Zn2Cd2S2SeTe (space group C2), 1 + 1 superlattice / DD-RSH-CAM / onset of strong absorption (10 per μm): 3.505 eV / reflectance at 589 nm: 20.11 % / refractive index at 589 nm: 2.626 / extinction coefficient at 589 nm: 0.003 / refractive index at 193 nm: 2.634 / extinction coefficient at 193 nm: 1.820
Heusler Co2MnGa (space group Fm-3m) / PBEsol / lattice constant a: 5.633 Å / density: 9.014 g/cm³ / mean distance to the nearest neighbour: 2.439 Å / mean distance from Ga to its 8 nearest neighbours: 2.439 Å [lab value: a = 5.77 Å (L21, 298 K)]
Cu6PdLi (space group P4/nmm, tetragonal), SL with (m, n) = (2, 2) / MACE-MPA-0 (machine-learned potential) / bulk modulus: 112 GPa
CoRuSc4 (space group I422, tetragonal) / PET-OMat-S (machine-learned potential) / elastic constant C44: 9.99 GPa / Poisson's ratio (Hill average): 0.388 / longitudinal speed of sound in a polycrystal: 4.858 km/s / transverse speed of sound in a polycrystal: 2.079 km/s / elastic Debye temperature: 260.3 K
Ir5Co5W2 (space group Pmma, orthorhombic), SL with (m, n) = (2, 2) / PBEsol / volume: 12.7 Å³ per atom
CoNbSi (space group F-43m, cubic) / LDA / formation energy: -0.74 eV per atom
ordered RhSn0.5Si0.5S (space group P21, monoclinic), SL with (m, n) = (2, 2) / r²SCAN / mean distance from Sn to its 4 nearest neighbours: 2.569 Å / mean distance from Si to its 4 nearest neighbours: 2.468 Å
Sc4Zn2SeS (space group C2/m), 2 + 2 superlattice / r²SCAN / formation energy: -1.18 eV per atom